DFT-PBEsol predicts that the band of the bend of OH bonded to Si (the highest in wavenumber of 6 such; one mode per cell) at the reacting site before the step Si-O-H* + HfCl4 → Si-O-HfCl3* + HCl (earlier: SiCl4 binds at O-H and loses Cl as HCl, then H2O replaces the grafted group's Cl with OH, releasing HCl (three times)) on α-cristobalite SiO2(101) with 4.9 single silanols per nm² (1.6 nm² cell) (remark: such values missed their lab check in r2SCAN+rVV10) has a vibrational frequency in the harmonic approximation of 1309 1/cm.